| Crystal | Space group | Functional | Average volume per atom [Å³ per atom] |
|---|---|---|---|
| trigonal Br$_{6}$TiV | P$\bar{3}$1m | r2SCAN+U+rVV10 | 28.4 |
| monoclinic GaNi$_{2}$Pt$_{6}$ | C2/m | r²SCAN | 14.3 |
| rhombohedral O$_{6}$RhSr$_{3}$ | R$\bar{3}$ | r²SCAN | 15.8 |
| orthorhombic CuGaPdPt | Pmmm | r²SCAN | 13.8 |
| hexagonal BaGeO$_{9}$Si$_{3}$ | P$\bar{6}$c2 | r²SCAN | 12.9 |
| monoclinic Sr$_{5}$Zn$_{4}$ | C2/m | r²SCAN | 34.3 |
| tetragonal AuK$_{3}$O$_{2}$ | P4$_{2}$/mnm | r²SCAN | 22.3 |
| Se2S | P21 | r2SCAN+rVV10 | 26.8 |
| orthorhombic CoMgNi$_{14}$ | Amm2 | r²SCAN | 10.8 |
| rhombohedral KO$_{9}$P$_{3}$Zn | R3 | r²SCAN | 14.9 |
| C9H4ClNO4 | P21/c | r2SCAN+rVV10 | 11.2 |
| hexagonal Hf$_{6}$NiP$_{2}$ | P$\bar{6}$2m | r²SCAN | 17.9 |
| tetragonal Cu$_{2}$Pd$_{3}$W | P4/mmm | r²SCAN | 13.8 |
| monoclinic C$_{12}$H$_{11}$ClN$_{2}$O | P2$_{1}$ | r2SCAN+rVV10 | 9.7 |
| cubic AgAlFr$_{2}$I$_{6}$ | Fm$\bar{3}$m | r2SCAN+rVV10 | 38.8 |
| ZrTi4Zn | P4/mmm | r²SCAN | 17.7 |
| orthorhombic Al$_{5}$Ga | Cmmm | r²SCAN | 16.0 |
| monoclinic AtBr$_{4}$Rb | C2/c | r2SCAN+rVV10 | 36.3 |
| rhombohedral IPb$_{2}$Sb | R$\bar{3}$m | r2SCAN+rVV10 | 35.6 |
| orthorhombic CoMn$_{14}$Ru | Cmmm | r²SCAN | 14.2 |
| Y2Rh5InAl2 | P4/mbm | r²SCAN | 17.0 |
| monoclinic Br$_{6}$CdCsV | C2 | r2SCAN+U+rVV10 | 36.6 |
| monoclinic C$_{2}$Cr$_{5}$ | C2/c | r²SCAN | 9.7 |
| orthorhombic Au$_{2}$BaTe$_{2}$ | Pnma | r2SCAN+rVV10 | 28.8 |